Computed values

* HgRaTe2 (I4/mcm, #140): r2SCAN meta-GGA high-frequency dielectric constant ε∞ (r2SCAN) 7.23
* BaO8SrW2 (I-4, #82): r2SCAN meta-GGA high-frequency dielectric constant ε∞ (r2SCAN) 3.30
* Dy2O3 (Pnma, #62): r2SCAN meta-GGA high-frequency dielectric constant ε∞ (r2SCAN) 4.46 [measured: Dy2O3 (Ia-3): electronic permittivity 3.42 (optical region, evaporated thin film)]
* WO3 (P6mm): r2SCAN meta-GGA high-frequency dielectric constant ε∞ (r2SCAN) 5.01 [measured: WO3 (P21/c): electronic permittivity 5 (300 K)]
* AtBa8Bi8Cl39 (P2, #3): r2SCAN meta-GGA high-frequency dielectric constant ε∞ (r2SCAN) 3.31
* MgO4Zn3 (Cm, #8): r2SCAN meta-GGA high-frequency dielectric constant ε∞ (r2SCAN) 3.81
* Hf2LaNaO6 (Pmn21, #31): r2SCAN meta-GGA high-frequency dielectric constant ε∞ (r2SCAN) 4.24
* CuAu-ordered AlAs2In: r2SCAN meta-GGA high-frequency dielectric constant ε∞ (r2SCAN) 9.89
* AlInSb2 (P-4m2, #115): r2SCAN meta-GGA high-frequency dielectric constant ε∞ (r2SCAN) 11.98
* LuNa3P6S18Y2 (P21, #4): r2SCAN meta-GGA high-frequency dielectric constant ε∞ (r2SCAN) 5.34
* tetragonal BiIO (P4/nmm, #129): r2SCAN meta-GGA high-frequency dielectric constant ε∞ (r2SCAN) 6.98
* CuAl3PN5 (P-421m): r2SCAN meta-GGA high-frequency dielectric constant ε∞ (r2SCAN) 4.93
* GaO6Sn2Ta (R3, #146): r2SCAN meta-GGA high-frequency dielectric constant ε∞ (r2SCAN) 4.39
* Ga2S3 (R-3m, #166): r2SCAN meta-GGA high-frequency dielectric constant ε∞ (r2SCAN) 8.37 [measured: Ga2S3 (γ, F-43m): electronic permittivity 5.8 (298 K, infrared reflectivity)]
* PbS6Sc2Zr (C2/m, #12): r2SCAN meta-GGA high-frequency dielectric constant ε∞ (r2SCAN) 7.13
* AgAu11Be6O24 (C2/m, #12): r2SCAN meta-GGA high-frequency dielectric constant ε∞ (r2SCAN) 6.35
* Ba4Sr3IClF12 (P-6): r2SCAN meta-GGA high-frequency dielectric constant ε∞ (r2SCAN) 2.65
* B-Nb2O5 (C2/c, #15): r2SCAN meta-GGA high-frequency dielectric constant ε∞ (r2SCAN) 5.74
* BiI5Sn (C2/m, #12): r2SCAN meta-GGA high-frequency dielectric constant ε∞ (r2SCAN) 6.16
* MgNb2O6 (P-3, #147): r2SCAN meta-GGA high-frequency dielectric constant ε∞ (r2SCAN) 4.44
* CO2 (R-3c, #167): r2SCAN meta-GGA high-frequency dielectric constant ε∞ (r2SCAN) 2.01
* O6SnTi2 (P-31m, #162): r2SCAN meta-GGA high-frequency dielectric constant ε∞ (r2SCAN) 5.65
* InS4Sb (P2/m, #10): r2SCAN meta-GGA high-frequency dielectric constant ε∞ (r2SCAN) 7.68
* I6PbTi (P-1, #2): r2SCAN meta-GGA high-frequency dielectric constant ε∞ (r2SCAN) 7.98
* AgO6SrTaTi (R3, #146): r2SCAN meta-GGA high-frequency dielectric constant ε∞ (r2SCAN) 5.75
* AlBeO4Sc (Pnma, #62): r2SCAN meta-GGA high-frequency dielectric constant ε∞ (r2SCAN) 3.50
* KRbSi2 (P-42c, #112): r2SCAN meta-GGA high-frequency dielectric constant ε∞ (r2SCAN) 5.31
* AsGa3S3 (Pc, #7): r2SCAN meta-GGA high-frequency dielectric constant ε∞ (r2SCAN) 6.60
* AlAsTeZn (P-421m, #113): r2SCAN meta-GGA high-frequency dielectric constant ε∞ (r2SCAN) 8.32
* Cd4Hg3S3Se4 (I-4m2, #119): r2SCAN meta-GGA high-frequency dielectric constant ε∞ (r2SCAN) 8.29
* O3ZnZr (R3c, #161): r2SCAN meta-GGA high-frequency dielectric constant ε∞ (r2SCAN) 4.58
* La3N11Si6 (P4bm, #100): r2SCAN meta-GGA high-frequency dielectric constant ε∞ (r2SCAN) 5.12